Calculated properties

## rhombohedral barium strontium oxide (BaSr3O3) in R3m
evGW@r²SCAN results
calculated energy band gap: 0.94 eV